DFT results

Crystal, Symmetry, Theory, Compression modulus [GPa]
Al₂GaIn₃Sb₆, Pmm2, r²SCAN, 49
Sr2PtPd3, R-3m, MACE-MPA-0 (machine-learned potential), 76
Li₂Se₃Si, Cc, SevenNet-l3i5 (machine-learned potential), 27
B₂Pt₆Sr, P6/mmm, SevenNet-0 (machine-learned potential), 152